Calculated properties

crystal; symmetry; system; functional; remark; result
SrAl4; No. 139; Sr-site Y (Y_Sr), site fraction 1/5; GGA-PBEsol; -; substitution energy 0.18 eV
AgCuAl2; -; slab model of the (110) surface, approx. thickness 8 Å, Pd instead of the outermost Ag; GGA-PBE; doubtful; density of states within about 0.2 eV of the Fermi energy 0.327 states/eV per atom